DFT results

Task: estimate the DFT (PBEsol) result for V3Ge in P4/mmm.
Answer: E_form -0.29 eV per atom
In experiments on V3Ge (cubic, Pm-3n), the formation enthalpy is -141.2 kJ/mol (298 K).